Calculated properties

Sr₂AuSbO₆ (No. 12) was studied in hybrid DFT (HSE06), where its computed electronic band gap equals 3.57 eV.

Within DFT (r2SCAN), Pb₇Se₃Te₄ (No. 166) (uniaxially strained by -0.8% along [0001]) (remark: doubtful) is found to have a hole effective mass (harmonic mean over directions) of 0.131 mₑ.

silver aluminum titanium selenide (AgAlTiSe₄) (No. 82) was studied in DFT (LDA), where its median of the optical transition energies equals 3.167 eV.

Within DFT (r2SCAN), Hf4BO3 (Pm-3m) is found to have a heat of formation of -2.04 eV atom⁻¹.

Within DFT-PBEsol, CuZnS2O8 (C2/m) (+2.25% biaxial strain in the (001) plane) is found to have a volume per atom of 11.4 Å³ per atom.

Within DFT-PBEsol, Co₄Cu₅Ni intermetallic (No. 10) is found to have a volume per atom of 10.9 Å³ per atom.

Within DFT (r2SCAN), Pd₅Ag intermetallic (No. 12) (biaxially strained by +1% in the (001) plane) is found to have a longest center-to-vertex distance in the Pd coordination polyhedron of 2.851 angstrom and a strain component in the direction normal to (001) of -0.901 %.

Ca₃MgGe₄O₁₂ (No. 6) was studied in B1WC, where its computed electronic band gap equals 3.94 eV.